Q: What does r2SCAN give for NbMnAuSnSi (space group Pm)?
A: The formation energy is -0.24 eV per atom.

Task: estimate the r2SCAN result for Ta2Ni8Cu2Zn5Al3 (space group #187).
Answer: formation energy -0.29 eV per atom

Task: estimate the r2SCAN result for Ac2Co3O9 (space group I23).
Answer: formation energy -2.07 eV per atom

Task: estimate the r2SCAN result for ScFeGe (space group #189) (ISPIN = 1).
Answer: formation energy -0.39 eV per atom

Q: What does r2SCANh give for Cs5AuSn4 (space group #148)?
A: The formation energy is -0.32 eV per atom.

Task: estimate the r2SCAN+rVV10 result for NdS2 (space group #14).
Answer: formation energy -2.07 eV per atom
When NdS2 (phase not stated) is measured, the formation enthalpy is -138.8 kcal/mol, or -2.006 eV/atom (298 K).

Q: What does r2SCAN give for PbY2ZrO6 (space group #146)?
A: The formation energy is -3.23 eV per atom.

Q: What does r2SCAN give for BaGeO2(SO4) (space group #2)?
A: The formation energy is -2.18 eV per atom.

Task: estimate the r2SCAN+rVV10 result for Y2GeTe4 (space group #62).
Answer: formation energy -1.15 eV per atom

Q: What does r2SCAN give for MgZnBe4N4 (space group #10)?
A: The formation energy is -0.98 eV per atom.

Q: What does r2SCAN+rVV10 give for Bi2Sb2S3 (space group #166)?
A: The formation energy is -0.29 eV per atom.

Q: What does r2SCAN give for CoGaAl (space group #10)?
A: The formation energy is -0.32 eV per atom.